Crystal, Symmetry, Case, Method, Remark, Result
RuH2(PF3)4 adsorbed on the Al-terminated RuAl(100) surface, -, -, optB88-vdW//rev-vdW-DF2, "the same calculation in rev-vdW-DF2 missed its lab check; some starts fell apart, so it may be short-lived", "energy of adsorption (negative = exothermic) -0.83 eV; E_f (vs. Ru(s), HF(g), PH3(g), H2(g)) -9.09 eV"
body-centered cubic molybdenum, -, "Au_Mo–Va_Mo center, at the lowest point of the migration energy curve", RPBE, the same calculation in PBEsol missed its lab check, defect relaxation volume -4.5 Å^3
diamond cubic Si, Fd-3m, "Al on Si's site next to Ga on Si's site, charge 0", DFT-r2SCAN, such values missed their lab check; one k-point can split like atoms by about 0.3 eV; the frozen core may make Si's shifts 10 to 20% too large, "average initial-state Si 2p core-level shift (CLS, binding-energy scale) from pristine bulk for 2 atoms in the shell 4.9 Å from the defect center, higher in value of the shell's 2 environments 0.09 eV"
substrate-free alpha-Ga2O3 film (R-3c corundum) with (0001) orientation and 6 layers of cations, -, "indexed with a = 5.0 Å, b = 5.0 Å, c = 13.4 Å, coverage of 1 H2O per 22 Å² on each surface", r2SCAN+rVV10, not checked against measurements; sensitive to the arrangement of H; the k-mesh can miss a band edge, average bulk-based EA of the two surfaces 4.50 eV